DFT results

Crystal	Symmetry	Functional	Result
NbMo6Cr	Amm2	r²SCAN	magnitude of CQ(Cr) 0.237 MHz; highest zero-field quadrupole resonance frequency of the Cr nuclei 0.121 MHz
Ni2IrZnB	P4/mmm	r²SCAN	magnitude of CQ(Zn) 12.2 MHz; highest zero-field quadrupole resonance frequency of the Zn nuclei 3.66 MHz; electric field gradient Vzz at B -0.39 ×10²¹ V/m²; EFG asymmetry (B) 0.00; magnitude of CQ(B) 0.385 MHz; highest zero-field quadrupole resonance frequency of the B nuclei 0.192 MHz
LaHBrCl	R3m	r²SCAN+rVV10	magnitude of CQ(H) 0.028 MHz; highest zero-field quadrupole resonance frequency of the H nuclei 0.021 MHz; electric field gradient Vzz at Br 1.98 ×10²¹ V/m²; EFG asymmetry (Br) 0.00; magnitude of CQ(Br) 14.8 MHz; highest zero-field quadrupole resonance frequency of the Br nuclei 7.39 MHz
Ca2PdAg	P4/mmm	r²SCAN	magnitude of CQ(Pd) 5.52 MHz; highest zero-field quadrupole resonance frequency of the Pd nuclei 1.65 MHz; electric field gradient Vzz at Ag 0.59 ×10²¹ V/m²; EFG asymmetry (Ag) 0.00
CsRbLiI3	Cmcm	r²SCAN+rVV10	magnitude of CQ(Rb) 3.37 MHz; highest zero-field quadrupole resonance frequency of the Rb nuclei 1.73 MHz; electric field gradient Vzz at Li 0.00 ×10²¹ V/m²
LaTaNbIr2	I-4m2	r²SCAN	magnitude of CQ(Ta) 1355 MHz; highest zero-field quadrupole resonance frequency of the Ta nuclei 290 MHz; electric field gradient Vzz at Nb 7.40 ×10²¹ V/m²; EFG asymmetry (Nb) 0.00; magnitude of CQ(Nb) 57.3 MHz; highest zero-field quadrupole resonance frequency of the Nb nuclei 9.54 MHz
RbCuThSe3	Cmcm	r²SCAN+rVV10	magnitude of CQ(Cu) 1.70 MHz; highest zero-field quadrupole resonance frequency of the Cu nuclei 0.974 MHz; electric field gradient Vzz at Th -8.50 ×10²¹ V/m²; EFG asymmetry (Th) 0.88; magnitude of CQ(Th) 639 MHz; highest zero-field quadrupole resonance frequency of the Th nuclei 172 MHz
Cs3Re2OF10	I4/mmm	r²SCAN	magnitude of CQ(O) 2.64 MHz; highest zero-field quadrupole resonance frequency of the O nuclei 0.788 MHz
CuMnPtO6	C2/c	r²SCAN+U	magnitude of CQ(Mn) 4.81 MHz; highest zero-field quadrupole resonance frequency of the Mn nuclei 1.36 MHz
MgVCu4Al2	P4/mmm	r²SCAN	magnitude of CQ(V) 1.07 MHz; highest zero-field quadrupole resonance frequency of the V nuclei 0.220 MHz; electric field gradient Vzz at Cu -1.70 ×10²¹ V/m²; EFG asymmetry (Cu) 0.26; magnitude of CQ(Cu) 9.03 MHz; highest zero-field quadrupole resonance frequency of the Cu nuclei 4.56 MHz
CoGa2IrO8	Cmmm	r²SCAN+U	magnitude of CQ(Ga) 15.3 MHz; highest zero-field quadrupole resonance frequency of the Ga nuclei 8.05 MHz
LaCuGeF	P4/nmm	r²SCAN	magnitude of CQ(Cu) 1.50 MHz; highest zero-field quadrupole resonance frequency of the Cu nuclei 0.752 MHz; electric field gradient Vzz at Ge 4.10 ×10²¹ V/m²; EFG asymmetry (Ge) 0.00; magnitude of CQ(Ge) 19.4 MHz; highest zero-field quadrupole resonance frequency of the Ge nuclei 3.24 MHz
SrCa2CdBr8	P2/m	r²SCAN+rVV10	magnitude of CQ(Ca) 0.567 MHz; highest zero-field quadrupole resonance frequency of the Ca nuclei 0.118 MHz; electric field gradient Vzz at Cd 3.00 ×10²¹ V/m²; EFG asymmetry (Cd) 0.10
MoO2ICl	Cc	r²SCAN+rVV10	magnitude of CQ(I) 659 MHz; highest zero-field quadrupole resonance frequency of the I nuclei 198 MHz; electric field gradient Vzz at Cl 13.7 ×10²¹ V/m²; EFG asymmetry (Cl) 0.20; magnitude of CQ(Cl) 27.0 MHz; highest zero-field quadrupole resonance frequency of the Cl nuclei 13.6 MHz
Zr2Cu	I4/mmm	r²SCAN	magnitude of CQ(Cu) 17.0 MHz; highest zero-field quadrupole resonance frequency of the Cu nuclei 8.49 MHz
CsK2Na3I6	C2/m	r²SCAN+rVV10	magnitude of CQ(K) 1.01 MHz; highest zero-field quadrupole resonance frequency of the K nuclei 0.514 MHz
CaPd2Zn4	P42/mnm	r²SCAN	magnitude of CQ(Pd) 186 MHz; highest zero-field quadrupole resonance frequency of the Pd nuclei 55.3 MHz; electric field gradient Vzz at Zn 4.57 ×10²¹ V/m²; EFG asymmetry (Zn) 0.18; magnitude of CQ(Zn) 13.5 MHz; highest zero-field quadrupole resonance frequency of the Zn nuclei 4.02 MHz
TiPd6Al2	C2/m	r²SCAN	magnitude of CQ(Al) 2.40 MHz; highest zero-field quadrupole resonance frequency of the Al nuclei 0.721 MHz
C14H12CoN2O10	P-1	r²SCAN+rVV10	magnitude of CQ(Co) 171 MHz; highest zero-field quadrupole resonance frequency of the Co nuclei 36.1 MHz
Ba2Pt6AlGe	C2/m	r²SCAN	magnitude of CQ(Al) 15.0 MHz; highest zero-field quadrupole resonance frequency of the Al nuclei 4.47 MHz; electric field gradient Vzz at Ge -8.90 ×10²¹ V/m²; EFG asymmetry (Ge) 0.01; magnitude of CQ(Ge) 42.2 MHz; highest zero-field quadrupole resonance frequency of the Ge nuclei 7.03 MHz
MgAu3In	P21/m	r²SCAN	magnitude of CQ(In) 87.9 MHz; highest zero-field quadrupole resonance frequency of the In nuclei 14.3 MHz
NaCr2Cl6	C2/m	r²SCAN+U	magnitude of CQ(Cr) 19.0 MHz; highest zero-field quadrupole resonance frequency of the Cr nuclei 9.50 MHz
Au2GaAl	R3m	r²SCAN	magnitude of CQ(Al) 5.01 MHz; highest zero-field quadrupole resonance frequency of the Al nuclei 1.50 MHz
Sr2MgRh4Bi3	P-4m2	r²SCAN	magnitude of CQ(Mg) 1.34 MHz; highest zero-field quadrupole resonance frequency of the Mg nuclei 0.402 MHz
Sr4Ti3TaO12	Im-3m	r²SCAN+U	magnitude of CQ(Ti) 6.54 MHz; highest zero-field quadrupole resonance frequency of the Ti nuclei 1.40 MHz; electric field gradient Vzz at Ta 0.00 ×10²¹ V/m²
K7Ta(SO4)6	R-3	r²SCAN	magnitude of CQ(S) 10.5 MHz; highest zero-field quadrupole resonance frequency of the S nuclei 5.26 MHz
CaRu2SiAs	I4mm	r²SCAN	magnitude of CQ(As) 43.2 MHz; highest zero-field quadrupole resonance frequency of the As nuclei 21.6 MHz
SrCa2Cu2	P4/mbm	r²SCAN	magnitude of CQ(Ca) 1.94 MHz; highest zero-field quadrupole resonance frequency of the Ca nuclei 0.412 MHz; electric field gradient Vzz at Cu -2.50 ×10²¹ V/m²; EFG asymmetry (Cu) 0.58; magnitude of CQ(Cu) 13.3 MHz; highest zero-field quadrupole resonance frequency of the Cu nuclei 6.99 MHz
Ni2Zn3Si	Fd-3m	r²SCAN	magnitude of CQ(Zn) 16.6 MHz; highest zero-field quadrupole resonance frequency of the Zn nuclei 4.87 MHz; electric field gradient Vzz at Si -5.23 ×10²¹ V/m²; EFG asymmetry (Si) 0.00
La2CoNiC	P4/mmm	r²SCAN	magnitude of CQ(Co) 97.2 MHz; highest zero-field quadrupole resonance frequency of the Co nuclei 20.8 MHz; electric field gradient Vzz at Ni 1.17 ×10²¹ V/m²; EFG asymmetry (Ni) 0.00; magnitude of CQ(Ni) 4.60 MHz; highest zero-field quadrupole resonance frequency of the Ni nuclei 2.30 MHz
HfNiAuAl	P-3m1	r²SCAN	magnitude of CQ(Ni) 6.53 MHz; highest zero-field quadrupole resonance frequency of the Ni nuclei 3.27 MHz
ZrPdAu4	C2/m	r²SCAN	magnitude of CQ(Pd) 258 MHz; highest zero-field quadrupole resonance frequency of the Pd nuclei 77.2 MHz